Simulation summary

formula; symmetry; functional; bulk modulus [GPa]
W4Se5Te3; P3m1; MACE-MPA-0+D3(BJ) (machine-learned potential); 57
TaNbP2; Pmm2; MACE-MPA-0 (machine-learned potential); 209
K2Pb2Si2O7; P-3; MACE-MPA-0 (machine-learned potential); 41
Fe3Co3Ni2Pd; P31m; EAM (force field); 151